Simulation summary

formula  system  theory  remark  thermodynamic charge-state transition energy (+2/+1) measured from the valence band top of amorphous InGaZnO4 [eV]  trap depth below the conduction band of amorphous InGaZnO4, +2/+1 transition [eV]  thermodynamic charge-state transition energy (+2/+1) measured from the valence band top of amorphous SiO2 [eV]  trap depth below the conduction band of amorphous SiO2, +2/+1 transition [eV]
interstitial O near the interface of amorphous SiO2 on amorphous InGaZnO4  5.7 Å into the amorphous InGaZnO4 from interface 1, bonded to 1 In + 1 O + 1 Zn at charge +2, bonded to 2 Ga + 1 In + 1 Zn at charge -2  HSE  one site in one model; a metastable level; not converged with the cell's size; an unsure charge correction; its depth differs with its charge; this method missed its lab check  1.53  1.09  2.71  4.76